Computed values

[r2SCAN] CoRhGa2 [#225]: volume = 12.8 Å³/atom
[PBEsol] HfSi [#63], (001) slab: work function = 3.75 eV
[r2SCAN+rVV10] AsSe2 [C2/m]: shear modulus = 13 GPa, Young's modulus = 35 GPa
[HSE06] LiCaYMg3N4 [#1]: calculated band gap = 3.19 eV
[r2SCAN+rVV10] CaPtO3 [#63], (011) slab: surface energy = 1.83 J/m2
[r2SCAN] TiP-type ZrAs [#194], (10-10) slab: work function = 4.07 eV
[r2SCAN+rVV10] LuInS2 [#166], (0001) slab: surface energy = 0.21 J/m2
[r2SCAN] Y2SnSb [#63]: magnetic moment = 0.00 μB/atom
[r2SCAN] La4Ru12Rh3As49 [#148]: shear modulus = 83 GPa, Young's modulus = 205 GPa
[r2SCAN] Cu3Mg2TaO6 [#193]: formation energy = -2.10 eV/atom
[RPBE] ZnHfN2 [#156], (11-20) slab: adsorption energy of C by RPBE = 2.65 eV
[HSE06] Ag2Mg3Cd2I12 [#10]: magnetic moment = 0.00 μB/atom
[r2SCAN] TaWAl3Si [#20]: magnetic moment = 0.00 μB/atom
[r2SCAN] CaHfN2 [#166]: volume = 13.0 Å³/atom
[r2SCAN] DyRhIn [#189]: density = 10.07 g/cm³, energy above competing phases = 7 meV/atom, states at Fermi level = 0.58 per eV per atom
[r2SCAN] Sr29La2O32 [#139]: shear modulus = 56 GPa, Young's modulus = 139 GPa
[r2SCAN, from the elastic constants] Zr7TiNi8BAs7 [Cm]: longitudinal sound speed of a polycrystal = 5.91 km/s, shear sound speed of a polycrystal = 3.17 km/s, Debye temperature from the elastic constants = 429 K
[r2SCAN] chalcopyrite ZnSnAs2 [I-42d]: formation energy = -0.26 eV/atom [measured: formation enthalpy -58.6 kJ/mol, or -0.152 eV/atom]
[HSE06] Nb3VO6(SO4)4 [P2]: calculated band gap with spin-orbit coupling = 2.73 eV
[r2SCAN] Ta2Co3Si [#194], (21-30) slab: work function = 4.30 eV
[r2SCAN] ZnHfZrN3 [R3m] (remark: the magnetic order is undecided): largest atomic moment = 0.28 μB, magnetisation = 0.14 T, size of the spin polarisation at Fermi level = 61 %, lead of parallel spins over the best other order = 3 meV per magnetic atom
[r2SCAN] Sr2AuReO6 [P21/c]: bulk modulus = 47 GPa
[HSE06, with the vacuum from r2SCAN+rVV10] Li3VO4 [Pmn21], (010) surface: electron affinity by HSE06 at the most stable face = 1.75 eV
[r2SCAN] CdAs2O6 [#162]: magnetic moment = 0.00 μB/atom